compound & symmetry & system & functional & result \\
\hline
PbSrSb$_2$ & #123 & - & optB86b-vdW & average volume per atom 29.8 A^3/atom \\
Mn$_3$YB$_2$ & #191 & - & DFT-r2SCAN & density ρ 6.21 g cm⁻³; cohesive energy 4.68 eV per atom; density of states at the Fermi energy 0.576 per eV per atom \\
KMgAlP2 & I-4m2 & element: K & PBEsol, harmonic & lowest zone-centre optic phonon wavenumber calculated with PBEsol (negative when imaginary) 71 cm^-1; PBEsol maximum zone-center phonon frequency without the nonanalytic term 412 cm^-1; min ω$_{ph}$(q) over cell-doubling q (PBEsol, < 0 if imaginary) 31 cm^-1; largest imaginary phonon frequency from PBEsol (shown as negative, 0 if none) 0 cm^-1; maximum phonon frequency (PBEsol) 429 cm^-1; mean vibrational frequency calculated with the PBEsol functional 222 cm^-1 \\
SnMgCs$_2$Po$_4$ & #121 & - & r2SCAN+rVV10 & density ρ 6.32 g cm⁻³; energy relative to competing phases -1 meV/atom; cohesive energy 2.84 eV per atom \\